DFT results

formula & symmetry & functional & ΔH$_{f}$ [eV per atom] \\
\hline
PaCBr & Pmmn & r²SCAN+rVV10 & -1.03 \\
NbAs2 & C2/m & r²SCAN+rVV10 & -0.64 \\